Computed values

1. monoclinic S2 Se1 Sr2 [#12]: PET-MAD-S 1.6 (machine-learned potential) bulk elastic modulus 47 GPa
2. monoclinic Cs1 F1 H1 [#12]: PET-MAD-S 1.6 (machine-learned potential) bulk elastic modulus 14 GPa
3. tetragonal Al6 Ca1 Pd1 [#123]: HSE06 bulk elastic modulus 80 GPa
4. orthorhombic La2 N1 O3 Pd2 [#69]: MACE-MPA-0 (machine-learned potential) bulk elastic modulus 135 GPa
5. rhombohedral Cu1 Ge4 S1 Se4 [#160]: r²SCAN (remark: doubtful: it relaxed to a cell whose proportions differ from the given one's by over 8%) bulk elastic modulus 30 GPa
6. monoclinic Cd2 K1 Li2 O4 Rb1 [#8]: MACE-MPA-0 (machine-learned potential) bulk elastic modulus 51 GPa
7. trigonal Cl2 Mg2 Se1 [#164]: rev-vdW-DF2 bulk elastic modulus 30 GPa
8. Cd2Si2BiAs3 [C2]: PET-MAD-S 1.6 (machine-learned potential) bulk elastic modulus 57 GPa
9. orthorhombic Al1 Cd1 O4 V1 [#74]: GGA-PBEsol bulk elastic modulus 180 GPa
10. Rb2BiSbO4 [C2]: SevenNet-0 (machine-learned potential) bulk elastic modulus 21 GPa
11. Cr2Ru3Ir3 [Fmmm]: GGA-PBEsol bulk elastic modulus 333 GPa
12. tetragonal Ni2 Ru1 Y3 [#123]: SevenNet-0 (machine-learned potential) bulk elastic modulus 100 GPa
13. orthorhombic Ge1 O1 Sr3 [#74]: GGA-PBEsol bulk elastic modulus 50 GPa
14. cubic Hf1 P4 Ti3 [#221]: GGA-PBEsol bulk elastic modulus 146 GPa
15. Ag2Zn2AlGaS6 [P1]: GGA-PBEsol bulk elastic modulus 74 GPa
16. monoclinic Ca1 La2 O6 Ti1 [#12]: MACE-MPA-0+D3(BJ) (machine-learned potential) bulk elastic modulus 139 GPa